Computed values

- trigonal AlAs2In5Sb4 (space group P3m1), biaxially strained by -2% in the (0001) plane: r2SCAN relative change in the (0001) interplanar spacing 1.174 %
- BeCdZn2S4 (space group R3m), +1.5% biaxial strain in the (0001) plane: r2SCAN relative change in the (0001) interplanar spacing -0.884 %
- trigonal AlAs2B3P2 (space group P3m1), biaxially strained by +2% in the (0001) plane: r2SCAN relative change in the (0001) interplanar spacing -0.413 %
- trigonal HfPtSSe3 (space group P3m1), biaxially strained by +3% in the (0001) plane: HSE06+D3 relative change in the (0001) interplanar spacing -2.773 %
- Sn3GeS2Se6 (space group P3m1), +1.6% biaxial strain in the (0001) plane: r2SCAN+D3(BJ) relative change in the (0001) interplanar spacing -1.407 %
- In2Al3As2Sb3 (space group R3m), -3% biaxial strain in the (0001) plane: HSE06 relative change in the (0001) interplanar spacing 1.682 %
- alpha-GeTe, biaxially strained by -0.5% in the (0001) plane: r2SCAN relative change in the (0001) interplanar spacing 0.586 %
- SnPtS2Te2 (space group P3m1), -1% biaxial strain in the (0001) plane: r2SCAN+D3(BJ) relative change in the (0001) interplanar spacing 1.411 %
- trigonal CdCl6CsTl (space group P312), biaxially strained by +0.75% in the (0001) plane: r2SCAN relative change in the (0001) interplanar spacing -1.019 %
- trigonal In2N3Sc (space group P-3m1), biaxially strained by -1.5% in the (0001) plane: r2SCAN relative change in the (0001) interplanar spacing 0.789 %
- rhombohedral MgSe3Te2Zn4 (space group R3m), biaxially strained by +1% in the (0001) plane: HSE06 relative change in the (0001) interplanar spacing -0.604 %
- rhombohedral AlMg2Zn3 (space group R-3m), biaxially strained by -1.6% in the (0001) plane: r2SCAN relative change in the (0001) interplanar spacing 1.792 %